Simulation summary

According to HISS, the (10-10) surface of CsVMo2O8 (P-3m1) (9.8 Å film) has a net moment of 0.17 μB/atom.
At the HSE06 hybrid DFT level, substitutional silicon on the tin site in tetragonal VPd9Sn2 (P4/mmm, #123) (1 in every 4 substituted) (remark: doubtful) shows a net spin moment of the cell of 3.654 μB.
According to HISS, the (100) surface plane of orthorhombic CsBi2F7 (Cmmm, #65) (d_slab = 10.9 Å) has a calculated smallest direct gap of 5.436 eV.
At the optPBE-vdW level, a neutral As vacancy (site 3 of 3) in Ca2NbNi3As4 (P-4m2) (30-atom cell, from the pure elements) (remark: doubtful: it includes the strain energy of another functional's geometry) shows a defect formation energy of 3.43 eV.